Calculated properties

| formula | space group | case | theory | result |
|---|---|---|---|---|
| Nb2Sn3S10 | C2/m | sheet, 2 layers | rVV10 | E_vac − E_CBM 5.77 eV |
| scandium gallium oxide Sc₃GaO₆ | R3̄, no. 148 | Ge atom occupying a Ga lattice site (Ge_Ga) (site 1 of 2), 1 in 4 | r2SCAN | energy of substitution 3.07 eV |